Computed values

Calculations on an isolated [2-1-10] wire in vacuum, 1.15 nm in diameter, of Ta2N (P-3m1, No. 164) (24 atoms per unit cell, composition Ta16N8) with PBEsol on rescaled r2SCAN geometries (remark: this method missed its lab check on elements' work functions) yield an electron work function of 4.30 eV.
Calculations on Cl adlayer on θ-CuAl2(101) (Al/Cu termination) (A = 1.41 nm²) with rev-vdW-DF2 yield a work function of the adsorbate-covered surface at 5.7 per nm² of 5.13 eV and a layer-averaged Bader charge of the adsorbates at a surface density of 5.7 nm⁻² of -0.76 e.
With r2SCAN+rVV10, we obtain for initially bare NiSi(010), in the setting Pnma, whose b is the shortest axis, after adsorbing 7.1 O per nm² (1.13 nm² cell) (remark: a rebuilt layer, which a real surface needn't reach; the starting surface has a lower form) a φ of 5.49 eV and a modification-induced work function change, ΔΦ of 0.71 eV.
Calculations on the clean Nb(110) surface after uptake of 1.1 H atoms/nm² (cell area 0.92 nm²) with RPBE//r2SCAN+rVV10 (remark: r2SCAN+rVV10 missed its lab check on level shifts) yield a φ of 4.36 eV and a modification-induced work function change, ΔΦ of -0.02 eV.
Calculations on the TiN(100) surface carrying 8.4 adsorbed sulfur atoms per nm², with no adsorbates beforehand (cell area 0.71 nm²) with rev-vdW-DF2//r2SCAN+rVV10 (remark: a rebuilt layer, which a real surface needn't reach; the slab may be too thin) yield a φ of 5.64 eV and a modification-induced work function change, ΔΦ of 2.45 eV.
With rev-vdW-DF2, we obtain for an adlayer of CH3C on Ir(100) (1.19 nm² cell) a work function of the adsorbate-covered surface at 6.7 per nm² of 4.06 eV, a layer-averaged Bader charge of the adsorbates at a surface density of 6.7 nm⁻² of -0.38 e, a work function of the adsorbate-covered surface at 7.6 per nm² of 3.77 eV, a layer-averaged Bader charge of the adsorbates at a surface density of 7.6 nm⁻² of -0.34 e, a work function of the adsorbate-covered surface at 8.4 per nm² of 3.58 eV and a layer-averaged Bader charge of the adsorbates at a surface density of 8.4 nm⁻² of -0.33 e.
Calculations on the clean Au(100) surface after uptake of 17.8 H atoms/nm² (cell area 1.34 nm²) with RPBE//r2SCAN+rVV10 (remark: a rebuilt layer, which a real surface needn't reach; r2SCAN+rVV10 missed its lab check on level shifts) yield a φ of 4.70 eV and a modification-induced work function change, ΔΦ of -0.15 eV.
With r2SCAN+rVV10, we obtain for the clean Ru(10-10) surface after uptake of 4.4 H atoms/nm² (cell area 0.92 nm²) (remark: its electronic state is in doubt; r2SCAN+rVV10's magnetism here may be an artefact; this method missed its lab check on level shifts) a φ of 5.20 eV and a modification-induced work function change, ΔΦ of 0.34 eV.